| compound | system | theory | remark | result |
|---|---|---|---|---|
| cubic CoGa(111)/rhombohedral RbHoO2(0001) | - | r2SCAN+rVV10 with HSE06 band edges | this method failed a lab check: a barrier's change between two metals on one substrate; 4f levels left out | n-SBH 4.34 eV; p-SBH 0.72 eV |
| CdI2-type PdTe2(0001)/eulytine-type Bi4Ge3O12(110) | - | r2SCAN+rVV10 with HSE06 band edges | this method failed a lab check: a barrier's change between two metals on one substrate | p-SBH 2.91 eV |
| P-6m2 WN(10-10) on F-43m SiC(110) | - | r2SCAN+rVV10 | - | shortest interfacial contact distance 1.46 Å; interface dipole potential step ΔV 0.12 eV |
| TiGe2–InGaAs2(110) interface | - | r2SCAN with HSE06 band edges | this method failed a lab check: a barrier's change between two contacts on one III–V crystal; this method failed a lab check: a barrier's change between two nitrides or other such compounds on Si or Ge | n-SBH 0.00 eV; p-SBH 0.51 eV |
| CdS0.75Te0.25/MgSe0.875Te0.125 interface, pseudomorphic on GaSb(001) | - | HSE06+SOC | - | Ec(MgSe0.875Te0.125) - Ec(CdS0.75Te0.25) 1.107 eV; Ev(CdS0.75Te0.25) - Ev(MgSe0.875Te0.125) 0.492 eV; computed Eg(CdS0.75Te0.25) 1.404 eV; computed Eg(MgSe0.875Te0.125) 3.004 eV |
| ML TiS3 on a RuAl(110) electrode | - | r2SCAN+rVV10 with HSE06 band edges | the sheet didn't stay whole; this method failed a lab check: a barrier's change between two contacts, against spectra | n-SBH 0.034 eV; p-SBH 1.081 eV |
| ML WSSe (S side down) on an Au(100) electrode | - | r2SCAN+rVV10 | - | work per unit area to rigidly separate the interface 0.676 J/m2; interlayer distance 2.73 Å; contact work function 5.179 eV; change in vacuum level upon adsorption of the 2D material -1.145 eV |
| cubic Li2S(111) on top of cubic Rb2PtCl6(111) | - | r2SCAN+rVV10 with HSE06 band edges | - | Ev(Li2S) - Ev(Rb2PtCl6) 2.06 eV; Ec(Li2S) - Ec(Rb2PtCl6) 3.36 eV |
| orthorhombic AlInN2(010) [wurtzite (10-10)]/orthorhombic Sr2Ge(100) | - | r2SCAN+rVV10 | - | W_sep 1.98 J/m2; shortest interfacial contact distance 2.44 Å; interface dipole potential step ΔV 1.98 eV |
| α-Co2Si(101)/tetragonal AlInAs2(100) [zincblende (110)] | - | r2SCAN+rVV10 with HSE06 band edges | this method failed a lab check: a barrier's change between two metals on one substrate | n-SBH 0.52 eV; p-SBH 0.88 eV |
| Co(0001)/Sr-terminated SrSnO3(010) (orthorhombic perovskite type) interface | - | r2SCAN+rVV10 | this method failed a lab check: a work of adhesion's change between two substrates | W_sep 1.35 J/m2; interfacial work of adhesion (bounded above by 2γ of the metal) 1.35 J/m2; wetting angle θ 118 deg |
| I41/amd TiO2(101) on C2/c LaNbO4(010) | - | r2SCAN+rVV10 | - | W_sep 1.05 J/m2; shortest interfacial contact distance 1.98 Å; interface dipole potential step ΔV 0.96 eV |
| cubic MgSe2(110) on top of rhombohedral YOF(0001) | - | r2SCAN+rVV10 with HSE06 band edges | - | Ev(MgSe2) - Ev(YOF) 2.52 eV; Ec(MgSe2) - Ec(YOF) -1.47 eV |
| Sm–3C-SiC(001) interface | - | r2SCAN with HSE06 band edges | this method failed its lab check; 4f levels left out | n-SBH 0.45 eV; p-SBH 1.77 eV |
| substitutional Bi on the Ge/Si site at the NiSi0.5Ge0.5(010)/Si0.5Ge0.5(001) interface | 0.81·10¹⁴ at./cm² | DFT-r2SCAN | an idealized interface; this method failed its lab check | change in electron barrier height upon doping -0.09 eV |
| C49-TiSi2 on BP(110) | - | DFT-r2SCAN | - | energy per unit interface area 1.73 J/m2 |